Task: estimate the HSE06 result for As2 Cu1 O7 Zn1 [P21/c].
Answer: computed minimum direct energy gap 4.31 eV

Q: What does r2SCAN give for ScNb3Se6 [P63/mcm]?
A: The computed minimum direct energy gap is 0.54 eV.

Q: What does HSE06 give for B1 K1 S4 U1 [P21/m]?
A: The computed minimum direct energy gap is 2.04 eV.

Task: estimate the HSE06 result for Gd4N2S3 [C2/m].
Answer: computed minimum direct energy gap 2.27 eV